First-principles data

| compound | system | method | remark | out-of-plane polar off-centering of cations relative to anions in cation plane 1 [Å] | out-of-plane polar off-centering of cations relative to anions in cation plane 2 [Å] | out-of-plane polar off-centering of cations relative to anions in cation plane 3 [Å] | out-of-plane polar off-centering of cations relative to anions in cation plane 4 [Å] | out-of-plane polar off-centering of cations relative to anions in cation plane 5 [Å] | out-of-plane polar off-centering of cations relative to anions in cation plane 6 [Å] |
|---|---|---|---|---|---|---|---|---|---|
| short-circuited Ru(0001)/ZrO2(111)/Ru(0001) capacitor with a polar Pca2_1 film | 6 cation planes thick, hcp Ru strained to fit the film, abrupt single-domain model, polarization counted from cubic fluorite, polarized from bottom to top, with one O vacancy just above cation plane 5 from the bottom (by its place in the cubic fluorite), on a site that is fourfold in the bulk, one per 46 Å², neutral cell, planes counted from the interface that the polarization points away from | r2SCAN+rVV10 | not checked against measurements | 0.13 | 0.15 | 0.15 | 0.16 | 0.15 | 0.46 |
| a shorted capacitor of wurtzite AlN (0001) between Pt(111) electrodes | 8 cation planes thick, fcc Pt strained to fit the film, abrupt single-domain model, with 1 N added for each outermost cation at its top interface, polarized away from the top interface, planes counted from the interface that the polarization points away from | r2SCAN+rVV10 | not checked against measurements; an electrode reconstructed | 0.58 | 0.58 | 0.58 | 0.58 | 0.58 | 0.58 |
| short-circuited W(110)/ZrO2(001)/W(110) capacitor with a polar Pca2_1 film | 8 cation planes thick, bcc W strained to fit the film, abrupt single-domain model, polarization counted from cubic fluorite, with 1 O added for each outermost cation at its top interface, polarized away from the top interface, planes counted from the interface that the polarization points away from | r2SCAN+rVV10 | not checked against measurements | 0.27 | 0.27 | 0.28 | 0.29 | 0.29 | 0.30 |
| wurtzite Al0.67Sc0.33N(0001) film sandwiched between Ti-terminated TiN(111) electrodes under short-circuit conditions | 8 cation planes thick, ordered alloy with zigzag chains of the rarer cation, rock-salt TiN strained to fit the film, abrupt single-domain model, polarized from bottom to top, with one N vacancy in the layer of cation plane 3 from the bottom, one per 55 Å², neutral cell, planes counted from the interface that the polarization points away from | r2SCAN+rVV10 | not checked against measurements; the electrode is strained by up to 5.6% | 0.58 | 0.45 | 0.51 | 0.56 | 0.56 | 0.56 |
| wurtzite Al0.67Sc0.33N(0001) capacitor with short-circuited W(110) electrodes | 8 cation planes thick, ordered alloy with zigzag chains of the rarer cation, bcc W strained to fit the film, abrupt single-domain model, with 1 N added for each outermost cation at its top interface, polarized toward the top interface, planes counted from the interface that the polarization points away from | r2SCAN+rVV10 | not checked against measurements | 0.55 | 0.53 | 0.53 | 0.53 | 0.53 | 0.53 |
| t-PbZr0.5Ti0.5O3(001) (space group P4mm) between TiN(001) electrodes in short circuit | 16 cation planes thick, ending in (Zr,Ti)O2 below and PbO above, ordered alloy, rock-salt TiN strained to fit the film, abrupt single-domain model, polarized away from the top interface, planes counted from the interface that the polarization points away from | r2SCAN+rVV10 | not checked against measurements; the electrode is strained by up to 5.5% | 0.56 | 0.36 | 0.48 | 0.36 | 0.47 | 0.35 |
| short-circuited Ru(0001)/Hf0.5Zr0.5O2(111)/Ru(0001) capacitor with a polar Pca2_1 film | 6 cation planes thick, ordered alloy, hcp Ru strained to fit the film, abrupt single-domain model, polarization counted from cubic fluorite, with Pt in place of the metal of the electrode's first plane at its top interface, polarized toward the top interface, planes counted from the interface that the polarization points away from | r2SCAN+rVV10 | not checked against measurements | 0.16 | 0.19 | 0.18 | 0.18 | 0.18 | 0.24 |